DFT results

Formula, Symmetry, Method, Remark, Result
ordered Hf0.5Zr0.5SnO3, #14, r²SCAN+rVV10, -, cell volume per atom 13.8 Å3/atom
ScTaCo4Al2, P4/mmm, r2SCAN, -, compression modulus 162 GPa
LiLa2Rh4As3, P-4m2, r2SCAN, -, ΔE_f -1.03 eV per atom
SnIn3Fe3CoO12, #186, HSE06, the magnetic order is undecided, maximum on-site magnetic moment 3.85 μ_B; μ_0M 0.00 T
Fe2Se3, #59, r2SCAN, -, magnetic moment 0.00 μB per atom
Cu3O4, #14, r2SCAN, -, ΔE_f -0.67 eV per atom
Cu3YGe2, #59, r2SCAN, -, calculated band gap E_g 0.00 eV
BaIr2Si2, I4/mmm, r2SCAN, -, magnetic moment 0.00 μB per atom
Pd2Co3V, #12, r2SCAN, the magnetic order is undecided, maximum on-site magnetic moment 1.99 μ_B; μ_0M 0.58 T; Fermi-level spin polarization magnitude 40 %
ZnCu2As2, #137, r²SCAN+rVV10, -, ρ 6.44 g cm⁻³; decomposition energy ΔE_d (compound minus competing phases) 143 meV atom⁻¹; energy of cohesion 3.19 eV per atom; N(E_F) 0.45 per eV per atom
Cr2GeO5, #15, r2SCAN, -, cell volume per atom 9.8 Å3/atom
HgLiNaGe, #2, r²SCAN+rVV10, -, magnetic moment 0.00 μB per atom